Computed values

formula, case, functional, remark, result
HfI4 on an a-Al2O3 surface with an OH density of 7.2 nm⁻², "coverage 0.90 per nm², intact", HSE06-D3//r2SCAN+rVV10, "not checked against measurements; one small patch, and a learned potential made the glass; the surface is metastable, as it has a lower form; a bond of the surface opens", E_ads (negative for stable adsorption) -2.81 eV
"Si2H6 adsorbed on Si(100)-(2×1), with one H on each dimer atom", "coverage 0.85 per nm², intact", ωB97M-V//r2SCAN+rVV10, not checked against measurements, E_ads (negative for stable adsorption) -0.50 eV
SiMe2(NMe2)2 adsorbed on α-quartz SiO2(0001) with 9.7 geminal silanols per nm², "coverage 0.70 per nm², intact", r2SCAN+rVV10, this method missed its lab check, E_ads (negative for stable adsorption) -0.78 eV
"ZnEt2 adsorbed on chlorinated monoclinic HfO2(-111), with 2.3 terminal Cl and 6.9 bridging Cl per nm²", "coverage 0.76 per nm², intact", rev-vdW-DF2//r2SCAN+rVV10, not checked against measurements, E_ads (negative for stable adsorption) -0.47 eV
acetone adsorbed on bare Cu2O(111), "coverage 0.81 per nm², intact", RPBE-D3//r2SCAN+rVV10, -, E_ads (negative for stable adsorption) -1.12 eV
Al(CH3)3/Ru(0001) adsorption system, -, rev-vdW-DF2, "this method missed its lab check; some starts fell apart, so it may be short-lived", "adsorption energy (negative values indicate binding) -1.86 eV; ΔE_f (vs. Al(s), CH4(g), H2(g)) 0.15 eV"
CFCOH/Cu(111) adsorption system, -, r2SCAN+rVV10//rev-vdW-DF2, the same calculation in rev-vdW-DF2 missed its lab check, adsorption energy (negative values indicate binding) -3.20 eV; ΔE_f [H2O(g)/CH4(g)/HF(g)/H2(g) reference] 4.56 eV
"atomic H adsorbed on Ir(111), with a quarter layer of O in fcc hollows (2×2)", coverage 0.98 per nm², vdW-DF2, not checked against measurements, E_ads (negative for stable adsorption) -2.73 eV; E_ad referenced to 0.5 H2 -0.28 eV